Calculated properties

r²SCAN+rVV10 on rev-vdW-DF2 geometries run on uncoated rutile-phase SnO2(110), ordered monolayer of the sulfonic acid C6H6O3S (R-SO3H → RSO3* + H*, R = phenyl, H* on a surface anion), 3.11 molecules per nm², 2 per cell (remark: not checked against measurements; sensitive to the slab's thickness) finished: per-molecule reaction energy ΔEr (from the uncoated surface and gaseous reactant, ΔEr < 0 favorable) = -3.29 eV